Computed values

* InGaNSb (No. 31): AM05 (remark: doubtful: it includes the strain energy of another functional's geometry) enthalpy of formation -0.12 eV atom⁻¹
* RbBa2SbO (P4/mmm): PBEsol+D3 (remark: doubtful: it includes the strain energy of another functional's geometry) enthalpy of formation -1.65 eV atom⁻¹
* Ti2V3Ni (No. 166): MACE-MPA-0 (machine-learned potential) enthalpy of formation -0.09 eV atom⁻¹
* HgIn4Sb4S (No. 160): GGA-PBEsol enthalpy of formation -0.09 eV atom⁻¹
* ordered Zr0.75Ti0.25S2 (No. 166): WC (remark: doubtful: it includes the strain energy of another functional's geometry) enthalpy of formation -1.62 eV atom⁻¹
* Ta2HfVN4 (No. 99): MACE-MPA-0 (machine-learned potential) enthalpy of formation -1.21 eV atom⁻¹
* GaAsO4 (I-4): HSE enthalpy of formation -1.61 eV atom⁻¹ [measured: GaAsO4 (P3121): formation enthalpy = -240.6 kcal/mol (298 K)]
* Rh2ZnGe (P4/mmm): HSE enthalpy of formation -0.68 eV atom⁻¹